Computed values

DFT (PBE) predicts that the yttrium scandium aluminum nitride YSc2AlN4 in R3m has a lowest Γ-point phonon frequency excluding acoustic modes (imaginary reported as negative) of 116.7 1/cm.